DFT-PBEsol predicts that ZrIn6 (Fm-3m) has a lowest optical phonon at the zone centre (negative if imaginary) of 15.53 cm⁻¹, an electron-phonon coupling constant λ of 0.979 and an electrons' mean free path at 300 K of 4.137 nm.
DFT (LDA) gives tetragonal Al$_2$AgLiTe$_4$ (I$\bar{4}$, No. 82) a lowest optical phonon at the zone centre (negative if imaginary) of 36.45 cm⁻¹.
optB88-vdW gives tetragonal Ga$_3$AgAs$_2$Te$_2$ (P$\bar{4}$m2, No. 115) a lowest optical phonon at the zone centre (negative if imaginary) of -80.79 cm⁻¹.
PET-OMat-S (machine-learned potential) predicts that rhombohedral Si$_4$As$_7$N (R3, No. 146) has a lowest optical phonon at the zone centre (negative if imaginary) of 79.05 cm⁻¹.
DFT-PBEsol gives tetragonal AlB$_2$N$_3$ (I$\bar{4}$m2, No. 119) a lowest optical phonon at the zone centre (negative if imaginary) of 330.2 cm⁻¹, a mean lattice thermal conductivity at 300 K of 191.5 W/(m K), a lattice thermal conductivity across the c axis at 300 K of 220.9 W/(m K) and a mean lattice thermal conductivity at 300 K with a single isotope of each element of 204.9 W/(m K).
r2SCAN+D3(BJ) predicts that trigonal Bi$_2$STeCl$_2$ (P3m1, No. 156) (+2% axial strain along [0001] at fixed cross-section) has a lowest optical phonon at the zone centre (negative if imaginary) of 17.65 cm⁻¹.
DFT-PBEsol predicts that cubic AgNi$_4$La (F$\bar{4}$3m, No. 216) has a lowest optical phonon at the zone centre (negative if imaginary) of 109.2 cm⁻¹.
GFN1-xTB (tight binding) predicts that cubic WSe$_3$ (Pm$\bar{3}$m, No. 221) has a lowest optical phonon at the zone centre (negative if imaginary) of 40.82 cm⁻¹.
DFT-r2SCAN gives Ti2NiAu (P4mm) a lowest optical phonon at the zone centre (negative if imaginary) of 124.8 cm⁻¹.
DFT-PBEsol predicts that orthorhombic MnAs$_2$ (Pnnm, No. 58) has a lowest optical phonon at the zone centre (negative if imaginary) of 104.3 cm⁻¹.
DFT-PBEsol gives orthorhombic MoHf$_5$ (Cmmm, No. 65) (constrained to the Ta$_5$Mo lattice) a lowest optical phonon at the zone centre (negative if imaginary) of 47.11 cm⁻¹.
WC gives HgCd5S3Se3 (P3m1) a lowest optical phonon at the zone centre (negative if imaginary) of 18.93 cm⁻¹.
DFT-r2SCAN gives LaLu3O6 (Pmn21) (+2% biaxial strain in the (100) plane, other dimensions held) a lowest optical phonon at the zone centre (negative if imaginary) of 39.00 cm⁻¹, a mean electronic relative permittivity of 4.519 and a long-wavelength refractive index (mean over directions) of 2.126.
DFT-PBEsol predicts that SrMgPtGe2 (I-4m2) (+2.25% biaxial strain in the (001) plane, other dimensions held) has a lowest optical phonon at the zone centre (negative if imaginary) of 62.85 cm⁻¹.
rev-vdW-DF2 gives rock-salt ScS (uniaxial strain ε = -0.75% along [001]) a lowest optical phonon at the zone centre (negative if imaginary) of 317.2 cm⁻¹.
PET-MAD-S 1.6 (machine-learned potential) gives rhombohedral ordered MoS$_{1.75}$Te$_{0.25}$ (R3m, No. 160) a lowest optical phonon at the zone centre (negative if imaginary) of 100.6 cm⁻¹.
DFT-PBEsol predicts that rhombohedral ordered GeS$_{0.75}$Te$_{0.25}$ (R3m, No. 160) has a lowest optical phonon at the zone centre (negative if imaginary) of 43.82 cm⁻¹.
PET-OMat-S (machine-learned potential) predicts that orthorhombic NiRhSr (Imma, No. 74) has a lowest optical phonon at the zone centre (negative if imaginary) of 77.91 cm⁻¹.
MACE-MPA-0 (machine-learned potential) gives tetragonal Cu$_2$Sc$_3$ (I4/mmm, No. 139) (4 GPa) a lowest optical phonon at the zone centre (negative if imaginary) of 115.7 cm⁻¹.
DFT-r2SCAN gives Ba2LaRuO6 (P-1) (+1% biaxial strain in the (100) plane) (remark: not the ground state) a lowest optical phonon at the zone centre (negative if imaginary) of 46.11 cm⁻¹.
DFT-PBEsol gives monoclinic Ge$_4$Si$_3$C (Pm, No. 6) (biaxially strained by -2.4% in the (100) plane) a lowest optical phonon at the zone centre (negative if imaginary) of 44.81 cm⁻¹.
rVV10 gives Hf3TiSe5Te3 (P3m1) (at 4 GPa) a lowest optical phonon at the zone centre (negative if imaginary) of 21.91 cm⁻¹.
DFT-PBEsol predicts that orthorhombic V$_3$Ta$_2$ (Fmmm, No. 69) (4 GPa) has a lowest optical phonon at the zone centre (negative if imaginary) of 58.92 cm⁻¹.
PET-OMAD-S (machine-learned potential) gives MgGa2PbN4 (I-42m) (on the lattice of MgGa2SnN4) a lowest optical phonon at the zone centre (negative if imaginary) of 127.0 cm⁻¹.